Simulation summary

Formula & Case & Theory & Remark & E_V-referenced ε(+2/0) of bixbyite In2O3 [eV] \\
\hline
an O vacancy with added H and F near the interface of amorphous Al2O3 on bixbyite In2O3(001) & 0.0 Å into the bixbyite In2O3 from interface 1 & HISS & one site in one model; one charge is only metastable; the same calculation in HSE06 missed its lab check & 3.89 \\